[ωB97M-V//ωB97X-D3(BJ)] CoCl2(OH2)⁺ → CoCl2⁺ + H2O (gas phase) (remark: not checked against measurements): energy of dissociation at 0 K = 1.91 eV
[harmonic transition-state theory on rev-vdW-DF2] reaction Rh(cyclo[CH2CHCHCHCHCH])(EtCp)* → Rh(EtCp)* + cyclo[CH2CHCHCHCHCH]* on Rh(211) (remark: this method missed its lab check on barriers): log10 of the reverse rate constant in s⁻¹ at 300 °C, per site at unit coverages = 6.5
[transition-state theory on HSE06-D3(BJ)//r2SCAN+rVV10] Cu2O(100) model of the Cu native oxide, with 5.6 bridging OH sites per nm², reaction O-H* + RuO4 → O-RuO3(OH)*, supercell area 1.43 nm², p_gas = 10 Pa (remark: r2SCAN+rVV10 missed its lab check on sticking probabilities; a lower path may exist; a structure isn't fully relaxed; the path was followed in a higher electronic state): log10 of the backward rate constant (s⁻¹) at 250 °C = 4.5
[r2SCAN ΔSCF on r2SCAN+rVV10 geometries] bare (0001)-oriented ruthenium surface, C atom (bonded to 3 H and C; C-C 1.51 Å) of intact adsorbed Si(OEt)4, coverage = 0.99/nm2 (remark: its lab check passed, but had no case like this; a charge-transfer final state, so the main line may lie higher): C 1s XPS peak position on a Fermi-referenced binding-energy scale calibrated with one measured line = 286.80 eV
[PBE0-D3(BJ)//ωB97X-D3(BJ)] gas-phase dissociative electron attachment e⁻ + SiCpCl3 → SiCpCl2⁻ + Cl (remark: not checked against measurements): thermodynamic threshold (T = 0 K) = 2.12 eV
[r2SCAN+rVV10] single Nb atom adsorbed on graphene (remark: this method missed its lab check on metal adatoms; functionals disagree on its spin): E_ad, free-atom reference (negative for exothermic adsorption) = -1.301 eV
[PBEsol (partly with r2SCAN force constants) + T-matrix and Boltzmann transport] cubic boron monoarsenide, Cr substituting for B (Cr_B), charge q = 0, 2S = 3, n_def = 1×10²⁰ cm⁻³ (remark: the same calculation in r2SCAN missed its lab check; leaves out scattering by the defect's spin or reorientation; from a small supercell, whose images affect the defect strongly; rough, as an atom is too loosely held to be harmonic): lattice thermal conductivity κ_L at 300 K in the mass-only approximation for defect scattering = 354 W m-1 K-1, lattice thermal conductivity κ_L at 300 K including only the force-constant perturbation of the defect = 64.2 W m-1 K-1
[ωB97M-V/SMD//B3LYP-D4] intermediate in the aqueous cleavage of the Si-O bond of SiF-O at a corner of the cage Si4O6, whose other corners bear H (a cluster model of SiO2) by F⁻, 3 further explicit waters, etchant at 1 mol/L, associative path; at this point: adduct: Wiberg bond index of the Si–O bond to the leaving group = 0.51, intrinsic atomic orbital (IAO) charge on the Si center = 1.96 e, leaving O atom charge (IAO) = -1.02 e